{"compound": "first intermediate in the aqueous cleavage of the Si-Ge bond of Si(GeH3)(OH)2-GeH3 (a cluster model of SiGe) by F⁻ with NH4⁺", "system": "3 further explicit waters, etchant at 1 mol/L, its parts already together, associative path; at this point: adduct", "method": "ωB97M-V/SMD//B3LYP-D4", "Si-Ge Wiberg bond order (bond to the leaving group)": 0.77, "intrinsic atomic orbital charge on the central Si [e]": 1.28, "intrinsic atomic orbital charge on the leaving Ge [e]": 0.03, "Si-F Wiberg bond order (new bond)": 0.40}
{"compound": "interstitially H-doped Σ9 (221)[11̄0] STGB in NiAl (structure type CsCl)", "system": "4.06 solutes per nm² of boundary", "method": "LAK + Landauer transport", "remark": "the same calculation in r2SCAN missed its lab check on pure metals' clean boundaries; a lower structure may exist; may not be converged", "specific resistance added to the clean boundary's [fΩ m²]": 0.020, "specific resistance [fΩ m²]": 1.20, "mean electron reflection probability [%]": 56.0, "Landauer conductance per area [×10¹⁵ S/m²]": 0.4662}
{"compound": "clean Si-Co-Si trilayer-terminated CoSi₂(111)", "system": "W atom (in C5O5W; bonded to 5 C, and to 2 Si and Co of the surface) of reacted W(CO)6 (split into C5O5W (on Co and Si) and CO (on Co)), adsorbate coverage of 0.91 per nm²", "method": "RPBE ΔSCF on r2SCAN+rVV10 geometries", "remark": "its lab check passed, but had no case like this; its calibration, in a metal, may not carry over; other products may be lower; less sure for a transition metal in a compound", "core-level W 4f7/2 binding energy (from the Fermi level, calibrated to one measured line) [eV]": 31.41}
{"compound": "α-quartz SiO₂(0001) with a surface concentration of geminal silanols of 9.7 × 10¹⁴ cm⁻²", "system": "ordered monolayer of the aminosilane C16H37NSi (O-H* + R-SiMe2(NMe2) → O-SiMe2R* + HNMe2, R = dodecyl), Γ = 2.44 molecules nm⁻², 2/cell", "method": "rev-vdW-DF2", "remark": "not checked against measurements", "reaction energy per molecule (from the uncoated surface and the gas, negative if favourable) [eV]": -1.27, "reaction energy per area (from the uncoated surface and the gas, negative if favourable) [eV/nm²]": -3.1}
{"compound": "gas-phase dissociative ionization e⁻ + 4-CF3C6H4NH2 → C7H5F3N (SMILES [NH]c1ccc(C(F)(F)F)cc1) + H⁺ + 2 e⁻", "system": "parent molecule: 4-(trifluoromethyl)aniline", "method": "PBE0-D3(BJ)//ωB97X-D3(BJ)", "thermochemical threshold energy at 0 K [eV]": 17.52}
{"compound": "amorphous Ga₂O₃", "system": "O atom (bonded to 3 Ga at 1.84 to 1.94 Å), quenched structure 3, no defects", "method": "LAK on r2SCAN geometries", "remark": "such values missed their lab check; a learned potential made the glass", "quadrupole coupling C_Q of ¹⁷O [MHz]": 3.76}
{"compound": "TiO₂ in the α-PbO₂ structure with 1 Ti replaced by Pb and 1 oxygen vacancy in a cell of 12 formula units", "system": "fully optimized lattice, most stable atomic arrangement found", "method": "PBEsol", "remark": "the same calculation in r2SCAN+rVV10 missed its lab check; the rutile cell is partly reconstructed; the rutile cell can't hold a distortion that may lower it; the α-PbO2-type cell is partly reconstructed; these methods wrongly put other TiO2 phases below rutile; the α-PbO2-type cell's phonons weren't tested", "energy relative to the rutile phase [meV per formula unit]": -44.7}
{"compound": "AlMe3 adsorbed on hydroxylated wurtzite ZnO(0001), with 5.6 bridging OH per nm²", "system": "coverage 0.92 per nm², reacted: split into AlC2H6 (on O) and CH3 (on Zn), 1 Al-C bond opened", "method": "r2SCAN+rVV10", "remark": "not checked against measurements; the slab has an unscreened polarization field; counts from the monomer, though the vapour can be largely dimers; other products may be lower", "reactive adsorption energy from the gas (negative if exothermic) [eV]": -3.37}
{"compound": "nitrided SiO2 on the polar faces of 4H-SiC", "system": "C atom (bonded to 2 H at 1.08 to 1.10 Å and 2 Si at 1.94 to 1.98 Å; bonded to the added H; 0.7 Å into the amorphous SiO2 from the interface at the Si face (0001) of 4H-SiC) at interstitial H (charge +1; 1.6 Å into the amorphous SiO2 from the interface at the Si face (0001) of 4H-SiC) in a stack", "method": "r2SCAN ΔSCF on HSE06 geometries", "remark": "atoms' shifts narrowly missed their lab check; one small model of the interface; includes this model's interface dipole", "core-level C 1s binding-energy shift (relative to the mean line inside the 4H-SiC without the defect) [eV]": 0.92}
{"compound": "BCl₂* on B-precovered Mo(110), 23.2 B nm⁻²", "system": "lateral cell area: 1.12 nm²", "method": "optB88-vdW//rev-vdW-DF2", "remark": "the same calculation in rev-vdW-DF2 missed its lab check on clean surfaces; an adsorbed state may be short-lived", "change in adsorption energy from the clean surface (positive if weaker) [eV]": 0.47}
{"compound": "cubic IrAl", "space_group": "Pm3̄m", "system": "Ir_Al-V_Al pair", "method": "PBEsol", "remark": "the same calculation in r2SCAN missed its lab check on diffusion in compounds; pairs of vacancies form at almost no cost in this crystal", "activation energy of diffusion, formation plus migration (stoichiometric crystal at 300 °C) [eV]": 4.74}
{"compound": "amorphous InGaZnO₄", "system": "O atom (neighbours Ga at 1.83 Å (which has 4 O), Zn at 2.02 Å (5 O), In at 2.06 Å (5 O)), quenched structure 5, no defects", "method": "HSE06 ΔSCF on r2SCAN geometries", "remark": "not checked against measurements; a learned potential made the glass", "core-level O 1s binding-energy shift (relative to its element's mean in the defect-free film) [eV]": -0.47}
{"compound": "model Ru native oxide: disordered RuO₂ overlayer on Ru(0001), 3.8 OH per nm²", "system": "MoOCl4 adsorbed, slab cell with a surface area of 1.57 nm²", "method": "optB88-vdW//r2SCAN+rVV10", "remark": "not checked against measurements; includes a rearrangement of the surface; its electronic state is in doubt; one patch of a glass that a learned potential made", "molecular adsorption energy (negative if bound) [eV]": -2.04}
{"compound": "MoSi2-type Au₂Al", "system": "r2SCAN lattice parameters and atomic positions", "method": "r2SCAN+SOC + Boltzmann transport with a constant mean free path", "remark": "the same calculation in r2SCAN missed its lab check; the lattice has imaginary phonons at 295 K in one or more functionals", "apparent carrier density from the size of the mean Hall coefficient at 295 K [×10²² cm⁻³]": 3.45, "Hall mobility at 295 K per nm of mean free path [cm²/(V s)]": 1.60}
{"compound": "Pca2₁ Hf₀.₅Zr₀.₅O₂ with 3.12% Ge on the cation sites", "system": "fully relaxed, one Zr₁₆Hf₁₅GeO₆₄ special quasirandom structure (SQS), single-domain, x_1 along the long axis and x_3 along P, with P referenced to fluorite", "method": "r2SCAN+rVV10", "remark": "not checked against measurements", "piezoelectric constant e33 [C/m²]": -1.59, "piezoelectric constant e31 [C/m²]": -1.88, "piezoelectric constant e32 [C/m²]": -1.71, "piezoelectric constant e15 [C/m²]": -0.30, "piezoelectric constant e24 [C/m²]": 0.74}
{"compound": "pristine Mo(110) compared to a-TiO₂ with a surface OH density of 4.1 per nm²", "system": "initial uptake of bis(cyclopentadienyl)dihydridomolybdenum with no inhibitor, precursor gas at 10 Pa", "method": "transition-state theory on optB88-vdW//r2SCAN+rVV10 (no better than guessing on published processes)", "remark": "r2SCAN+rVV10 missed its lab check on sticking probabilities; first steps on ideal surfaces, not a film's selectivity; one patch of a glass that a learned potential made; this approach missed its lab check on selectivity; uptake on Mo(110) may be too high", "log10 of the uptake rate on Mo(110) over that on TiO2 (350 °C)": 2.0}